Simulation summary

Formula & Case & Method & Remark & Mean chlorine–palladium ICOHP for added chlorine bound to 3 palladium atoms in a face-centered cubic hollow site [eV] & ICOBI_avg(Cl–Pd) for fcc-hollow Cl adatoms each bound to 3 Pd \\
\hline
initially bare Pd(111), after adsorbing 7.6 Cl per nm² & 0.79 nm² cell & r²SCAN+rVV10 & from a provisional projection; its electronic state is in doubt; r2SCAN+rVV10's magnetism here may be an artefact & -1.43 & 0.22 \\